Formula & Space group & System & Theory & Electronic density of states near the Fermi level (within about 0.2 eV) [states/eV per atom] \\
\hline
Pt₂GeSi & - & (100) thin film, approximately 8 Å in thickness, {110}-oriented with respect to the parent tetragonal axes & PW91 & 0.287 \\
ScBN2 & C2/m & (001) surface, 9.8 Å film & DFT (PBEsol) & 0.141 \\